{"formula": "monoclinic ZrO2", "sg": "P21/c", "case": "C on O's site next to interstitial H, charge -1, on the O site with 4 Zr at 2.15 to 2.27 Å, atom: Zr with 6 O at 2.04 to 2.34 Å, 1 C at 2.19 Å and 1 H at 2.22 Å, 2.2 Å from the defect", "xc": "PBEsol ΔSCF on r2SCAN geometries", "remark": "such values missed their lab check, which had only other elements", "Zr 3d core-level shift relative to the perfect crystal [eV]": -0.92}